First-principles data

LDA+U run on CeHI₂ (R3m) finished: DOS near EF (about ±0.2 eV) = 2.498 states/eV per atom, ⟨vF⟩ = 0.176 10⁵ m/s, spin polarization ratio near the Fermi energy = 99.99 %, largest atomic spin magnetic moment = 0.915 μ_B